We ran transition-state theory with Eckart tunneling on r2SCAN-D4//ωB97X-D3(BJ) on the metathesis reaction AlH(CH₃)₂ + SiH₂I₂ → AlH(CH₃)I + SiH₂ICH₃ in the gas phase (remark: not checked against measurements) and found that its base-10 logarithm of the limiting high-pressure rate constant k∞ in cm³ molecule⁻¹ s⁻¹ at 100 °C is -25.5, its base-10 logarithm of the limiting high-pressure rate constant k∞ in cm³ molecule⁻¹ s⁻¹ at 200 °C is -23.3, its base-10 logarithm of the limiting high-pressure rate constant k∞ in cm³ molecule⁻¹ s⁻¹ at 300 °C is -21.9 and its base-10 logarithm of the limiting high-pressure rate constant k∞ in cm³ molecule⁻¹ s⁻¹ at 400 °C is -20.8.

We ran scalar-relativistic CCSD(T) on the bromine–zirconium neutral-atom pair in isolation (lowest electronic state found, relative to the separate atoms) (remark: not checked against measurements) and found that its pair interaction energy at an interatomic distance of 1.5 Å is 22.46 eV, its pair interaction energy at an interatomic distance of 1.6 Å is 13.51 eV and its pair interaction energy at an interatomic distance of 1.8 Å is 3.162 eV.

When Al(CH₃) on Ir(111) (1.03 nm² cell) is calculated with optB88-vdW//rev-vdW-DF2 (remark: not checked against measurements), the E_f per adsorbate at 1.0 nm⁻² (average, referenced to Al(s), CH₄(g) and H₂(g)) is -1.73 eV, the E_f per adsorbate at 2.9 nm⁻² (average, referenced to Al(s), CH₄(g) and H₂(g)) is -1.76 eV, the E_f per adsorbate at 3.9 nm⁻² (average, referenced to Al(s), CH₄(g) and H₂(g)) is -1.78 eV, the E_f per adsorbate at 5.8 nm⁻² (average, referenced to Al(s), CH₄(g) and H₂(g)) is -1.76 eV, the E_f per adsorbate at 6.8 nm⁻² (average, referenced to Al(s), CH₄(g) and H₂(g)) is -1.75 eV and the E_f per adsorbate at 8.7 nm⁻² (average, referenced to Al(s), CH₄(g) and H₂(g)) is -1.56 eV.

We ran DFT-PBEsol on the band of the antisymmetric Sn-H stretch of SnH3 bonded to Ge (2 modes per cell) at the reacting site after the step SnH4(g) → SnH3* + H* (at the two atoms of one dimer (bare Ge and bare Ge)) on otherwise H-covered Si(001)-2×1 (2.4 nm² cell) (remark: not checked against measurements; the product may have lower forms; rough, from few k-points) and found that its integrated IR absorption intensity per cell, summed over both in-plane polarisations is 350 km/mol.

We ran a collision-limit estimate on r2SCAN-D4//PBE0-D3(BJ) on the gas-phase reaction Fe(CO)4(PEt3) → Fe(CO)4 + PEt3 (remark: not checked against measurements; a ground state's spin is unsure) and found that its upper-bound log10 k(p→∞) at 200 °C, with k in s⁻¹ is -4.4, its upper-bound log10 k(p→∞) at 300 °C, with k in s⁻¹ is 0.1 and its upper-bound log10 k(p→∞) at 400 °C, with k in s⁻¹ is 3.3.

We ran r2SCAN+rVV10 on the clean (101) surface of anatase TiO₂ with 0.9 O nm⁻² exchanged for Br at a ratio of 2 Br per O (1.16 nm² cell) and found that its mean net atomic charge (Bader) before modification, surface Ti that gains 1 added Br neighbors is 2.31 e, its mean net atomic charge (Bader) after modification, surface Ti with 1 added Br neighbors is 2.27 e, its average initial length of the Ti–O back bonds left unbroken by the modification, for surface Ti atoms that bond to 1 added Br is 1.950 Å and its average length of the unbroken Ti–O back bonds after surface modification, for surface Ti atoms with 1 added Br attached is 1.944 Å.

When an In atom (neighbours O at 2.09, 2.13, 2.15, 2.21, 2.28 and 2.41 Å; nearest metal Ga at 3.15 Å; 5.06 Å from the defect) at an O vacancy (charge +1; the missing O was bonded to 2 Ga and 1 Zn; nearest metals Ga at 1.7 Å, Zn at 2.0 Å, Ga at 2.6 Å, Zn at 3.4 Å and Ga at 3.5 Å) in amorphous 1:2:1 indium-gallium-zinc oxide is calculated with LAK on r2SCAN geometries (remark: a learned potential made the glass; this form is never the stable one in HSE06), the s-like net spin within the atom's PAW radius is 0.001 electrons, the spin-up minus spin-down p occupancy of the atom's PAW sphere is 0.001 electrons and the nd↑ − nd↓ in the atom's PAW sphere is 0.001 electrons.

When the reaction Mo(NH3)F* → Mo(NH2)(HF)* on Mo/N-terminated β-Mo2N(001) is calculated with RPBE//rev-vdW-DF2 (remark: this method puts whole depositions too far uphill), the reaction energy for separately adsorbed reactants and products is 0.98 eV.

We ran rev-vdW-DF2 on SiBr_ads → Br_ads + Si_ads on the (110) surface of molybdenum (remark: this method missed its lab check; the saddle is mainly another motion than the bond's breaking) and found that its transition-state energy relative to the adsorbed reactant is 0.25 eV.

We ran DFT-r2SCAN on hydrogen displaced off-center from the silicon lattice site in titanium disilicide (Cmcm, #63) (the 4c Si site whose nearest neighbor is Si at 2.51 Å) (remark: not checked against measurements) and found that its ΔEf relative to the most stable H site (Ti-rich limit set by E_f = 0 for a native defect) is 0.46 eV, its ΔEf relative to the most stable H site (Si-rich limit set by E_f = 0 for a native defect) is 1.03 eV and its formation energy above that of the most favorable H site, for chemical potentials at the middle of their allowed range is 0.46 eV.

We ran ωB97M-V/SMD//B3LYP-D4 on Si-Ge bond breaking by F⁻(aq) in SiGe modeled as a Si(OH)₃-GeH₃ cluster (3 further explicit waters, etchant at 1 mol/L, associative path) (remark: this method missed its lab check; ωB97M-V's barriers for Ge and SiGe are far above those from measured etch rates) and found that its free energy of activation ΔG_act (25 °C, max. rise from reactants or any prior minimum) is 33.0 kJ mol⁻¹, its common logarithm of the transition-state theory (TST) rate per bond per second in 1 molar etchant at 25 °C is 7.0 and its log_10 of the per-bond second-order Eyring rate constant (M⁻¹ s⁻¹) at 25 °C in the dilute limit is 7.0.

We ran r2SCAN ΔSCF on r2SCAN+rVV10 geometries on a surface Zn atom (bonded to 4 O; 1.3 Å below the adsorbate-free surface's top heavy atom; one of 2 alike) beside reacted HF (split into F (on Zn) and H (on O)) on hydroxylated wurtzite ZnO(0001) (5.6 bridging OH/nm²) (coverage 0.92 per nm²) (remark: its lab check passed, but had no case like this; the slab has an unscreened polarization field; other products may be lower) and found that its core-hole screening contribution to the Zn 2p3/2 BE shift relative to the substrate signal is 0.25 eV.

When a substitutional nickel impurity (Ni_{C}) in diamond (carbon) (in its lowest form at each charge) is calculated with DFT-HSE06, the V_rel (q = -1, EF = VBM) is 8.8 Å^3, the relaxation volume ΔV_rel of the -1 charge state, Fermi energy at the conduction band edge is 8.0 Å^3, the slope of defect formation energy vs. (001) biaxial tensile strain, charge state -1, Fermi level at VBM is -457 meV/% and the formation energy strain slope, uniaxial tension ∥ [110], q = -1, EF − E_VBM = 0 is -226 meV/%.

When lead replacing silicon (Pb_{Si}) in β-silicon nitride (net spin 1 μB at charge -1 and 0 μB at charge -2) is calculated with HISS (remark: one charge is never the lowest (negative U); it has rearranged away from the named sites; one vibration describes it poorly; from an extrapolated curve; such barriers missed their lab check, and real ones can be far lower), the classical hole capture barrier at charge -2 from the configuration coordinate diagram is 2.41 eV.

We ran rev-vdW-DF2//r2SCAN+rVV10 on the reaction [C4H6O2]H* + RuO4 → [C4H6O2]ORuO2(OH)* at a full inhibitor layer of butanoic acid (bound by nPrCOOH → C4H7O2* + ½ H2; 6.1 per nm²) on bare Cu(111) (1.48 nm² cell) (remark: not checked against measurements; an unconfirmed saddle; the adsorbed precursor is ionized, so this holds only at about one per cell) and found that its activation energy from the adsorbed state is 1.25 eV.

When the silicon–titanium complex (Si_{Zr}–Ti_{Zr}) in monoclinic zirconia (charge 0, C1 symmetry, local vibrational mode: the 3rd highest of 3) is calculated with PBEsol at r2SCAN's lattice (remark: its lab check passed, but had no case like this; the structure may be metastable in r2SCAN; may lie within the host's longitudinal optical band), the harm. freq. is 818 1/cm.

When H2 adsorbed on methylated amorphous SiO2 (a model of SiOCH), with 2.8 Si-CH3 and 1.4 OH per nm², carrying the product of O-H* + Ru(tmm)(CO)3 → O-Ru(CO)3(tmm·H)* (1.45 nm² cell) is calculated with r2SCAN+rVV10 (remark: not checked against measurements; one patch of a glass that a learned potential made; the precursor's own reaction is doubtful; the slab may have a lower form), the adsorption energy for molecular (undissociated) adsorption, negative if favorable is -0.06 eV.

When the reaction RuCl2(CO)* → RuCl(CO)* + Cl* on Ru/Si-terminated CsCl-type RuSi(110) is calculated with RPBE//rev-vdW-DF2 (remark: the saddle has no imaginary mode on a rigid slab), the transition-state energy relative to the adsorbed reactant is 0.28 eV.

We ran harmonic transition-state theory on RPBE//rev-vdW-DF2 on the reaction Ru(chd)(CO)3* → Ru(cyclo[CH2CHCHCHCHCH])(CO)3* + H* on Ru(0001) (chd: 1,3-cyclohexadiene) and found that its log10 of the forward rate coefficient in s⁻¹ at 200 °C is 6.2, its log10 of the forward rate coefficient in s⁻¹ at 300 °C is 7.6, its log10 of the forward rate coefficient in s⁻¹ at 400 °C is 8.6, its log₁₀(k_−1/s⁻¹), reverse step, per site with θ = 1 for each reacting adsorbate, T = 300 °C is 5.4 and its log10 of the reactive uptake coefficient per gas-surface collision at T = 300 °C is -2.6.

When the cleavage of the Si–O bond by H₂O₂ (O–O bond retained) in water for the Si(OH)₃-OSi(OH)₃ cluster model of SiO₂ (3 further explicit waters, etchant at 1 mol/L, associative path) is calculated with PBE0-D3(BJ)/SMD//B3LYP-D4 (remark: this method missed its lab check), the Gibbs free energy of the reactant complex relative to the separated reactants at 25 °C is 2.4 kJ mol⁻¹, the ΔG at 25 °C from the separated reactants to the first transition state (Si–O bond formation with hydrogen transfer) is 68.7 kJ mol⁻¹, the ΔG(INT1, adduct) at 25 °C relative to separated reactants is 64.0 kJ mol⁻¹, the Gibbs free energy of the second transition state (H transfer) relative to the separated reactants at 25 °C is 71.4 kJ mol⁻¹, the relative Gibbs energy of the adduct INT2 (25 °C, separated reactants as zero) is 74.9 kJ mol⁻¹ and the Gibbs free energy of TS3 (Si-O bond cleavage) relative to the separated reactants at 25 °C is 76.8 kJ mol⁻¹.

We ran transition-state theory on ωB97M-V//PBE0-D3(BJ) on the gas-phase reaction Zr(NHtBu)(OMe)3 → Zr(NH2)(OMe)3 + Me2C=CH2 (remark: not checked against measurements) and found that its log10 of the first-order rate coefficient at the high-pressure limit, in s⁻¹, at 200 °C is -18.6, its log10 of the first-order rate coefficient at the high-pressure limit, in s⁻¹, at 300 °C is -12.9 and its log10 of the first-order rate coefficient at the high-pressure limit, in s⁻¹, at 400 °C is -8.9.

We ran HSE06 on r2SCAN geometries on an In atom (with a share of the trapped electrons; neighbours O at 2.07, 2.18, 2.29 and 2.46 Å; nearest metal In at 2.87 Å; 3.53 Å from the defect) at interstitial H (charge -1; as a hydroxyl; nearest metals Zn at 2.6 Å, In at 2.8 Å, In at 2.9 Å, In at 3.1 Å and In at 3.1 Å) in amorphous In-Ga-Zn oxide (In:Ga:Zn = 5:1:3) (remark: such values missed their lab check, which had only other elements; a learned potential made the glass; metals trap two of the electrons, and in HSE06 such forms are almost never as stable as charge +1; includes a lasting rearrangement of the glass) and found that its ¹¹⁵In quadrupole coupling C_Q (eQV_zz/h) is 284 MHz and its electric-field-gradient (EFG) asymmetry η is 0.69.

We ran r2SCAN+rVV10 on bis(cyclopentadienyl)dimethylhafnium adsorbed on a full inhibitor layer of acetylacetone (enol) (bound by Hacac + OH* → C5H7O2* + H2O; 3.3 per nm²) on amorphous HfO₂ with 6.7×10¹⁴ OH/cm² (1.19 nm² cell) (remark: not checked against measurements; one patch of a glass that a learned potential made) and found that its adsorption energy for molecular (undissociated) adsorption, negative if favorable is -0.64 eV.

We ran PBEsol on HSE06 geometries on the nitrogen vacancy (V_{N}) in aluminum nitride (charge +2, spin 1/2, about C3v symmetry, nucleus: Al with 4 N at 1.88 to 1.89 Å, 3.14 Å from the atom with the most spin) and found that its aluminum-27 nuclear quadrupole coupling eQV_zz/h is -0.61 MHz and its spin density integrated over the atom's Voronoi cell is 0.006 electrons.